| formula | system | method | remark | effective formation energy with chemical potentials set by the stoichiometric bulk crystal at 300 °C [eV] |
|---|---|---|---|---|
| adatom of silicon on the (11-20)-oriented surface of Fe₂P-type Pd₂Si terminated by palladium atoms | ideal cut, lowest-energy termination | DFT-r2SCAN | not checked against measurements; this ideal face wouldn't be stable in equilibrium; the crystal distorts easily, so it may depend on the cell | 0.23 |
| the Si vacancy on Si/W-terminated C11b WSi2(103) | ideal cut | DFT-PBEsol | not checked against measurements; this ideal face wouldn't be stable in equilibrium; may not be converged with the cell's size | 1.45 |